Relaxed structures from a DFT study of one impact of a neutral 75 eV Ar atom on bare W(110); incident along the normal, aimed at a point 0.1 Å from the highest W atom, on a line that passes 0.10 Å from W at the top and 1.48 Å from W 2.1 Å below the top

They can include metastable forms, forms that only their symmetry keeps from distorting, and reference structures, such as a clean host or a free molecule. Many lattices were held, and may come from another functional. Learned potentials proposed many of the starting structures, and made any amorphous part.

A slab after an impact (130 W atoms), relaxed in r2SCAN with the first 26 atoms held:
130
Lattice="8.5786 -10.7839 0 13.821 4.044 0 0 0 22.9" pbc="T T F"
W 10.008 -10.11 2
W 7.626 -8.762 2
W 12.868 -8.762 2
W 10.485 -7.414 2
W 15.727 -7.414 2
W 8.102 -6.066 2
W 13.345 -6.066 2
W 18.587 -6.066 2
W 5.719 -4.718 2
W 10.962 -4.718 2
W 16.204 -4.718 2
W 3.336 -3.37 2
W 8.579 -3.37 2
W 13.821 -3.37 2
W 19.064 -3.37 2
W 6.196 -2.022 2
W 11.438 -2.022 2
W 16.681 -2.022 2
W 3.813 -0.674 2
W 9.055 -0.674 2
W 14.298 -0.674 2
W 6.672 0.674 2
W 11.915 0.674 2
W 9.532 2.022 2
W 14.774 2.022 2
W 12.391 3.37 2
W 8.575 -10.781 4.149
W 9.053 -8.086 4.147
W 14.298 -8.083 4.147
W 17.153 -6.741 4.15
W 4.291 -5.39 4.149
W 14.774 -5.391 4.149
W 12.393 -4.044 4.145
W 17.637 -4.042 4.148
W 10.009 -2.696 4.149
W 12.87 -1.351 4.146
W 7.626 -1.348 4.15
W 15.73 -0.001 4.149
W 8.104 1.345 4.148
W 10.956 2.699 4.147
W 11.437 -9.439 4.151
W 6.673 -6.739 4.152
W 11.917 -6.738 4.153
W 9.53 -5.395 4.153
W 20.016 -5.397 4.157
W 7.149 -4.047 4.152
W 4.763 -2.696 4.154
W 15.252 -2.692 4.155
W 2.38 -1.352 4.156
W 5.245 -0.001 4.151
W 10.49 0.004 4.156
W 13.347 1.349 4.156
W 10.005 -10.108 6.379
W 7.628 -8.757 6.391
W 12.869 -8.765 6.389
W 10.484 -7.412 6.391
W 15.732 -7.412 6.387
W 8.102 -6.074 6.398
W 13.346 -6.059 6.393
W 18.585 -6.055 6.388
W 5.713 -4.723 6.397
W 10.957 -4.713 6.393
W 16.206 -4.714 6.397
W 3.332 -3.367 6.392
W 8.571 -3.375 6.389
W 13.818 -3.371 6.386
W 19.067 -3.37 6.397
W 6.189 -2.03 6.392
W 11.441 -2.023 6.384
W 16.679 -2.024 6.392
W 3.817 -0.674 6.389
W 9.045 -0.684 6.38
W 14.295 -0.651 6.408
W 6.672 0.677 6.384
W 11.934 0.669 6.396
W 9.538 2.025 6.386
W 14.765 2.024 6.406
W 12.399 3.346 6.408
W 11.474 -9.417 8.596
W 9.065 -8.107 8.641
W 14.313 -8.075 8.639
W 11.916 -6.723 8.632
W 17.168 -6.739 8.63
W 9.531 -5.397 8.638
W 14.777 -5.376 8.626
W 20.02 -5.408 8.633
W 7.143 -4.054 8.642
W 12.393 -4.027 8.632
W 17.639 -4.038 8.636
W 4.757 -2.694 8.638
W 10 -2.693 8.634
W 15.246 -2.682 8.628
W 7.621 -1.357 8.626
W 2.36 -1.348 8.619
W 12.869 -1.31 8.627
W 18.099 -1.342 8.639
W 5.242 -0.018 8.627
W 10.506 -0.002 8.599
W 15.693 0.028 8.638
W 8.091 1.328 8.634
W 10.945 2.66 8.58
W 13.824 4.011 8.596
W 6.683 -6.763 8.653
W 12.868 -8.773 10.74
W 14.279 -0.642 10.728
W 11.903 0.636 10.715
W 9.544 1.992 10.734
W 12.365 3.328 10.732
W 10.058 -10.103 10.798
W 10.482 -7.386 10.789
W 15.738 -7.413 10.771
W 8.103 -6.089 10.794
W 13.341 -6.047 10.776
W 18.583 -6.037 10.781
W 5.701 -4.703 10.787
W 10.945 -4.702 10.783
W 16.201 -4.699 10.78
W 3.31 -3.354 10.785
W 8.569 -3.371 10.793
W 13.812 -3.365 10.785
W 19.078 -3.368 10.793
W 6.202 -2.024 10.804
W 11.422 -2.016 10.78
W 16.669 -2.03 10.787
W 3.836 -0.705 10.795
W 9.061 -0.677 10.788
W 6.679 0.652 10.791
W 14.732 2.074 10.849
W 7.659 -8.807 10.919
W 13.824 4.017 12.587
